Simulation summary

Within HSE06 ΔSCF on r2SCAN geometries, the nearest metal to an H on metal at an O vacancy holding one H (charge -1; with two electrons trapped on metals) in amorphous multicomponent oxide with In, Ga and Zn cations in a mole ratio of 1:3:2 (remark: not checked against measurements; a learned potential made the glass; some sites may ionize in a larger cell; some sites include a lasting rearrangement of the glass; most sites are probably less stable than at charge +1) is found to have a site-to-site variation (1σ) in the Ga 2p core-level shift across the 10 sites where the atom in question is Ga of 0.23 eV. Within B2GP-PLYP-D3(BJ)//ωB97X-D3(BJ), the gas-phase dissociation GeMe(OH) → Ge(OH) + CH3 (remark: not checked against measurements) is found to have a bond dissociation energy at 0 K of 2.74 eV. the splitting of a free ZrOBr2 molecule into neutral ZrBr2 and O fragments was studied in CCSD(T)//ωB97X-D3(BJ) (remark: not checked against measurements), where its bond dissociation energy at 0 K equals 7.73 eV. the N_O defect in a-In-Ga-Zn-O with a cation ratio of In:Ga:Zn = 5:1:6 (threefold O site in the pristine host, with Ga at 1.84 Å and In at 2.06 and 2.16 Å) was studied in DD-PBE0 (remark: a learned potential made the glass; not checked against measurements, and a related check on crystals missed; one site in one model), where its incorporation energy of ½N2 into the O vacancy (initial charge 0, final charge -1, Fermi energy at the CBM, negative if exothermic) equals 1.00 eV and its incorporation energy of ½N2 into the O vacancy (initial charge +2, final charge -1, Fermi energy at the CBM, negative if exothermic) equals -0.37 eV. The reaction O-H* + SiMe3(NMe2) → O-SiMe3* + HNMe2 (SiMe3(NMe2) = (dimethylamino)trimethylsilane) on Si0.5Ge0.5(100), with OH on each dimer's Si and H on its Ge, on alternate sides of the row (1.22 nm² slab cell, gas phase at 10 Pa) was studied in transition-state theory on rev-vdW-DF2//r2SCAN+rVV10 (remark: this method missed its lab check on sticking probabilities; one random arrangement of the alloy), where its Arrhenius activation energy referenced to the adsorbed state at 250 °C equals 0.55 eV, its base-10 logarithm of the unimolecular rate constant from the adsorbed state in s⁻¹ at 250 °C equals 6.4, its log10 of the backward rate constant (s⁻¹) at 250 °C equals 1.8 and its log10 of the reaction probability at 250 °C equals -4.5. Within RPBE//r2SCAN+rVV10, the etch step (*C)2SiF2 + HF(g) + H2O(g) → (*C)SiF3 + *CH + H2O(g) (HF breaking the Si-C back bond, with H2O as the proton's relay; once the site has reacted with 1 HF) on 4H-SiC(0001):H (1 H per top Si) (supercell cross-section 0.98 nm²) (remark: r2SCAN+rVV10 missed its lab check on barriers; on the hexagonally stacked one of this polytype's two terraces; other bonds change too) is found to have a reverse activation barrier with respect to the adsorbed final state of 3.17 eV. Within rev-vdW-DF2, CH3CH(CH3)NCHCNC(CH2)CH3 adsorbed on Ni-terminated δ-Ni2Si(100) (axes b < a < c) (remark: this method missed its lab check) is found to have an energy of formation from CH4(g), NH3(g) and H2(g) of 7.10 eV. Within ωB97X-D3(BJ), the gas-phase addition TS for WOF4 + HCl → W(OH)ClF4 (S = 0 pathway) is found to have a d(H–Cl) of the breaking bond of 1.50 angstrom, a bond order (Mayer) of the H–Cl bond undergoing cleavage of 0.57, a d(W–Cl) of the forming bond of 2.58 angstrom, a MBO(W···Cl) for the bond being formed of 0.58, a d(H–O) of the forming bond of 1.29 angstrom and a MBO(H···O) for the bond being formed of 0.34. Within r2SCAN+rVV10//rev-vdW-DF2, the reaction Ru(tmm)(CO)* → Ru(tmm)* + CO* on Ru/Si-terminated CsCl-type RuSi(110) (tmm: trimethylenemethane) (remark: this method puts whole depositions too far uphill) is found to have an energy change of the surface reaction, each species adsorbed on its own of 0.35 eV. Within r2SCAN meta-GGA, an O atom (of a hydroxyl; neighbours Zn at 2.04 Å (which has 4 O), In at 2.17 Å (4 O), In at 2.35 Å (6 O); H at 1.004 Å; 1.0 Å from the defect) at an O vacancy holding two H (charge +2; as one H on metal and a hydroxyl; the missing O was bonded to 2 In and 2 Zn; nearest metals Zn at 2.0 Å, In at 2.1 Å, In at 2.6 Å, Zn at 3.0 Å and Zn at 3.0 Å) in amorphous In-Zn-O with In:Zn = 1:2 (remark: not checked against measurements; a learned potential made the glass; without the cell's charged background, about 0.2 eV higher per unit of positive charge; with the core hole its sign may differ) is found to have an initial-state O 1s core-level binding energy shift relative to the O average in the defect-free film of 1.02 eV and an initial-state O 1s core-level shift (CLS) from the same atom's binding energy in the pristine structure of 1.17 eV. Within LAK, Sn3Ba (P63/mmc, #194) (r2SCAN-relaxed structure) is found to have a product of bulk resistivity and electron mean free path for current along a, with constant mean free path of 48.8 ×10⁻¹⁶ Ω m², a ρλ along the c axis at constant λ of 8.39 ×10⁻¹⁶ Ω m² and a resistivity-mean free path product ρλ in the constant-λ approximation (from the orientationally averaged conductivity) of 18.7 ×10⁻¹⁶ Ω m². a 4-layer stack of BN in Ab Ca Bc Cb stacking (sites lettered from the bottom, anions in capitals) was studied in DFT-LDA (remark: not checked against measurements), where its site-averaged electrostatic potential difference φ_2 − φ_1 (layers indexed bottom to top) equals -131.1 mV, its site-averaged electrostatic potential difference φ_3 − φ_2 (layers indexed bottom to top) equals -145.5 mV and its site-averaged electrostatic potential difference φ_4 − φ_3 (layers indexed bottom to top) equals -19.6 mV. splitting of an adsorbed SiC species into atomic C and atomic Si, both adsorbed on Rh(111) was studied in non-spin-polarized r2SCAN+rVV10//rev-vdW-DF2 in VASP (remark: the same calculation in rev-vdW-DF2 missed its lab check; these minima needn't be the lowest), where its forward reaction barrier relative to the local minimum directly before the TS equals 0.219 eV and its E_TS − E(local minimum just after the TS) equals 0.530 eV. Within transition-state theory on rev-vdW-DF2//r2SCAN+rVV10, the reaction Hf(NMe2)4 → C8H23HfN4* + H* (by C-H scission; Hf(NMe2)4 = tetrakis(dimethylamido)hafnium) at a full inhibitor layer of acetylacetone (enol) (bound by Hacac → C5H7O2* + ½ H2; 2.7 per nm²) on bare Co(0001) (1.47 nm² cell, gas at 10 Pa) (remark: not checked against measurements; a product has no bond to the surface, and might desorb; assumes that the H is carried off; from a constrained structure, not a true saddle; the inhibitors move aside, over an unknown barrier; with estimated vibrations) is found to have a log10 of the net turnover frequency in s⁻¹ at 150 °C, neglecting competing reactions of -19.3, a log10 of the net turnover frequency in s⁻¹ at 250 °C, neglecting competing reactions of -16.6 and a log10 of the net turnover frequency in s⁻¹ at 350 °C, neglecting competing reactions of -14.8. The reaction Si-H + H2 → Si-H + H2 of one molecule with one Si-H bond in a-SiN:H ([H] = 20 at.%, cell composition Si44N62H26) (for a single site chosen for its low-energy transition state, bond length 1.48 Å, the Si under attack bound to 1 H and 3 N and the departing H to 1 Si) was studied in PBE0-D3(BJ) on r2SCAN+rVV10 geometries (remark: not checked against measurements; the glass is a bond-switching model), where its energy of the pre-reaction complex relative to the gas-phase molecule and the bare glass equals -0.19 eV. Within transition-state theory on rev-vdW-DF2//r2SCAN+rVV10, the reaction CF3C2H4SH → C3H4F3S* + H* (by S-H scission, opening one of the surface's Si-O bonds) on methyl-terminated amorphous SiO2 with residual OH (2.8 Si-CH3 and 1.4 OH per nm²), a model of SiOCH (1.45 nm² slab cell, gas phase at 10 Pa) (remark: this method missed its lab check on sticking probabilities; one patch of a glass that a learned potential made; the product can fall back, so it assumes a further step that takes 1 s; the slab may have a lower form; with estimated vibrations) is found to have a log10 of the net turnover frequency in s⁻¹ at 150 °C, neglecting competing reactions of -19.8, a log10 of the net turnover frequency in s⁻¹ at 250 °C, neglecting competing reactions of -18.8, a log10 of the net turnover frequency in s⁻¹ at 350 °C, neglecting competing reactions of -18.1 and a log10 of the net turnover frequency in s⁻¹ at 450 °C, neglecting competing reactions of -17.6. Within r2SCAN meta-GGA, the N_O defect in a-In-Ga-Zn-O with a cation ratio of In:Ga:Zn = 1:1:4 (charge +1, as N bonded to an O, with O bonded to In at 2.19 Å, In at 2.27 Å, Zn at 2.44 Å, and N bonded to Ga at 1.93 Å, Zn at 1.97 Å, Zn at 2.06 Å) (remark: a learned potential made the glass; the holes would rather be in the valence band) is found to have an O-N bond length of 1.545 angstrom, an ω_max of the defect (harmonic, host fixed) of 727 1/cm, a q_Bader of that O of -0.90 e and a q_Bader of that N of -0.91 e. the reaction cyclo[C(CH2CH3)(SiCl2)CHCHCHCH]* → cyclo[C(CH2CH3)(SiCl)CHCHCHCH]* + Cl* on Si-terminated IrSi(011) (axes b < a < c) was studied in harmonic transition-state theory on optB88-vdW//rev-vdW-DF2 (remark: the same calculation in rev-vdW-DF2 missed its lab check on barriers), where its log10 of the forward rate constant in s⁻¹ at 200 °C equals 8.2, its log10 of the forward rate constant in s⁻¹ at 300 °C equals 9.0, its log10 of the forward rate constant in s⁻¹ at 400 °C equals 9.6 and its common logarithm of the rate constant of the back reaction in s⁻¹ per site, at 300 °C and unit coverages equals 8.3. the aqueous oxidation of the Si-H bond of SiH2(GeH3)-H (a cluster model of SiGe) by HO2⁻ (3 further explicit waters, etchant at 1 mol/L, multistep oxidation) was studied in PBE0-D3(BJ)/SMD//B3LYP-D4 (remark: this method missed its lab check; the change with temperature is unreliable), where its lg(k/s⁻¹) per bond from Eyring theory at 80 °C and c(etchant) = 1 mol/L equals 1.3. One triplet O2 molecule in Si28B6P4O75 model of BPSG with three B and two P for every 14 Si (at rest in the lowest-energy site of one cell, centered 3.11 Å from the nearest atom of the pristine glass, shortest O–O contact 3.05 Å) was studied in r2SCAN+rVV10 (remark: the glass is a bond-switching model; the search can miss sites where the gas takes an electron or reacts), where its guest harm. vib. freq. (highest, glass fixed) equals 1630 1/cm, its 2nd highest harmonic vibrational wavenumber of the guest in the rigid glass equals 100 1/cm, its 3rd highest harmonic vibrational wavenumber of the guest in the rigid glass equals 90 1/cm, its 4th highest harmonic eigenfrequency of the guest with the glass immobilised equals 50 1/cm and its 5th highest harmonic eigenfrequency of the guest with the glass immobilised equals 30 1/cm. Within harmonic transition-state theory on r2SCAN+rVV10//rev-vdW-DF2, the reaction SiCl3CH3* → CH3* + SiCl3* on Si-terminated TiSi(210) (axes b < c < a) (remark: the same calculation in rev-vdW-DF2 missed its lab check on barriers; a lower path, on which other bonds change too, may exist) is found to have a log10 of the forward rate constant in s⁻¹ at 200 °C of -10.7, a log10 of the forward rate constant in s⁻¹ at 300 °C of -6.7, a log10 of the forward rate constant in s⁻¹ at 400 °C of -3.8, a common logarithm of the rate constant of the back reaction in s⁻¹ per site, at 300 °C and unit coverages of -9.7 and a log₁₀ of the surface reaction probability per collision from the gas phase at 300 °C of -17.7. oxygen vacancy (V_O) in low-density amorphous InGaZnO4 (ρ = 4.75 g/cm³) (sample average, E_F set to the CBM, μ = ½E(O2)) was studied in r2SCAN meta-GGA (remark: a learned potential made the glass; not checked against measurements), where its formation energy of the most favorable site in the +2 charge state equals 2.56 eV and its formation energy of the most favorable site in the 0 charge state equals 2.59 eV. V_OsV_Al in Al3Os2 (I4/mmm, #139) was studied in PBEsol + transition-state theory with r2SCAN vibrations (remark: the same calculation in r2SCAN missed its lab check on diffusion in compounds; a lower path may exist; uses lower magnetic states in which it wasn't relaxed; an unusually small prefactor, for which the harmonic approximation is untested), where its base-10 logarithm of the point-defect diffusivity (cm²/s) at 300 °C for migration within the basal plane equals -17.2. V_Ru-mediated Al_Ru diffusion in hexagonal close-packed Ru (path: the lowest for long-range travel) was studied in GGA-PBEsol (remark: a rival form or path lies close; this method missed its lab check), where its migration volume (positive if pressure raises the barrier) equals 1.6 Å^3, its strain derivative of the migration barrier for biaxial strain in the (001) plane (tensile positive) equals -84 meV/%, its smallest signed change in migration barrier per unit tensile strain over all orientations, uniaxial stress along [100] equals -68 meV/% and its upper limit over orientations of the slope of hopping barrier versus tensile strain, uniaxial loading along [100] equals 29 meV/%. Cu on Si's site in diamond cubic Si (Fd-3m) (in its lowest form at each charge) was studied in DD-r2SCAN (remark: the spin is unsure), where its lowest principal elastic dipole moment at charge +1 and E_F = E_v (positive sign: defect expands the lattice) equals -6.9 eV, its P_2 (principal elastic dipole components ordered P_1 ≤ P_2 ≤ P_3, positive = expansive), q = +1, E_F = E_VBM equals -6.9 eV and its P_1 in the +1 charge state for E_F = E_v (elastic dipole principal values ordered P_1 ≥ P_2 ≥ P_3, positive for dilatation of the crystal) equals 7.6 eV. Within rev-vdW-DF2//r2SCAN+rVV10, tricarbonyl(1,3-cyclohexadiene)ruthenium adsorbed on a full inhibitor layer of butanethiol (bound by BuSH → C4H9S* + ½ H2; 5.6 per nm²) on pristine (100) surface of TiN (simulation cell cross-section 1.78 nm²) (remark: not checked against measurements; its electronic state is in doubt; the reference layer relaxed to a lower form) is found to have an E_ads of the molecule (negative = bound) of -0.36 eV. the gas-phase dissociative ionization e⁻ + La(tBu)Cl2 → La(tBu)Cl + Cl⁺ + 2 e⁻ was studied in PBE0-D3(BJ)//ωB97X-D3(BJ) (remark: not checked against measurements), where its thermochemical threshold E_th(0 K) equals 18.28 eV. Within r2SCAN+rVV10, a substrate-free ZrO2 film 6 cation layers thick, cut parallel to the (010) plane of the antipolar Pbca crystal (indices based on a 10.1 × 5.3 × 5.1 Å unit cell, -3% in-plane biaxial strain, no adsorbates) (remark: this method missed its lab check) is found to have a Δd_1,2/d_bulk (cation layers counted from the surface, average of both surfaces) of 1.8 %, a Δd_2,3/d_bulk (cation layers counted from the surface, average of both surfaces) of 0.5 % and a Δd_3,4/d_bulk (cation layers counted from the surface, average of both surfaces) of -0.2 %. the gas-phase reaction Mg(NEtMe)2 + NH3 → Mg(NH2)(NEtMe) + HNEtMe was studied in transition-state theory on PBE0-D3(BJ) (remark: not checked against measurements; the saddle lies below the separated products; the reactants first form a complex; the barrier from the reactants' complex may be much higher; at the collision or kT/h limit), where its lg(k′/s⁻¹) at 300 °C and 100 Pa coreactant partial pressure, pseudo-first-order equals 6.9 and its lg(k′/s⁻¹) at 400 °C and 100 Pa coreactant partial pressure, pseudo-first-order equals 6.9. Within B3LYP-D4/C-PCM, the second transition state in the aqueous cleavage of the Si-O bond of Si(OH)2F-OSi(OH)3 (a cluster model of SiO2) by HF with acetic acid (3 further explicit waters, etchant at 1 mol/L, its parts already together, associative path; at this point: 2 H transfers) is found to have a r(Si–O_leaving) of 1.815 angstrom and an imaginary frequency magnitude of 740 1/cm. the dissociation of adsorbed HCO into adsorbed CH and O on the Al/Co-terminated CoAl(110) surface was studied in harmonic transition-state theory on optB88-vdW//rev-vdW-DF2 (remark: the same calculation in rev-vdW-DF2 missed its lab check on barriers), where its log10 of the forward rate constant in s⁻¹ at 200 °C equals 8.5, its log10 of the forward rate constant in s⁻¹ at 300 °C equals 9.3, its log10 of the forward rate constant in s⁻¹ at 400 °C equals 9.9 and its common logarithm of the rate constant of the back reaction in s⁻¹ per site, at 300 °C and unit coverages equals 1.8. the gas-phase dissociative ionization e⁻ + In(SiMe3)Cl2 → In(SiMe3)Cl⁺ (rearranged) + Cl + 2 e⁻ was studied in r2SCAN-D4//ωB97X-D3(BJ) (remark: not checked against measurements), where its thermochemical threshold E_th(0 K) equals 9.08 eV.